Computed values

r2SCAN+rVV10 with HSE06 band edges predicts that Fm-3m SrF2(110) on F-43m CuI(110) has a valence band offset of SrF2 with respect to CuI of -4.49 eV and a conduction band offset of SrF2 with respect to CuI of 2.03 eV.